Computed values

## YRu2Ga2C (P4/mmm), neutral C vacancy, 24-atom cell, from the pure elements
HSE06 results
remark: doubtful: it includes the strain energy of another functional's geometry
defect formation enthalpy ΔHf: -0.71 eV

## Al3In4P7 (#160), V_P^× (site 5 of 7), 42-atom cell
r²SCAN+D3(BJ)-ATM results
remark: doubtful: the moment doesn't fit the electron count, so bands are partly filled on this k-mesh
total magnetization of the cell: 0.625 μB
largest local spin magnetic moment μ_spin: 0.041 μB